Simulation summary

Si, chromium–carbon complex (Cr_i–C_Si), charge 0, spin 2, about Cs symmetry, nucleus: Si with 3 Si at 2.31 to 2.36 Å and 1 Cr at 2.39 Å, 2.39 Å from the atom with the most spin / PBEsol on HSE06 geometries (remark: the isotropic part lacks core polarization) / isotropic ²⁹Si hyperfine coupling a 21.4 MHz / axial ²⁹Si hyperfine coupling b (A∥ = a + 2b) 2.33 MHz
Cl substituting for Al at the (101)[010] symmetric tilt grain boundary in θ-CuAl2, one solute atom per 0.92 nm² / RPBE (remark: not checked against measurements; a lower structure of the clean boundary exists; the solute relaxes over 1 Å off that site) / segregation energy from a substitutional site in bulk CuAl2 (negative if bound) (most stable site) -1.04 eV
Ir (Fm-3m), unsupported 0.95-nm-thick nanosheet with (110) faces, made, d = 7 ML, current parallel to [001], T = 300 K / PBEsol on rescaled r²SCAN geometries (remark: not checked against measurements) / ballistic conductance per width (Fermi level shifted by -0.2 eV) 17.9 G₀/nm / ballistic conductance per width (Fermi level shifted by -0.1 eV) 18.4 G₀/nm / ballistic conductance per width (Fermi level shifted by +0.1 eV) 14.8 G₀/nm / ballistic conductance per width (Fermi level shifted by +0.2 eV) 14.7 G₀/nm
vacancy-compensated Zr-doped zinc-blende Al0.75Sc0.25N (Zr on 6.25% and vacancies on 2.08% of cation sites), fully relaxed, single Al32Sc12Zr3N48 SQS / DFT (PBEsol) (remark: not checked against measurements) / energy relative to the wurtzite phase 129.0 meV per formula unit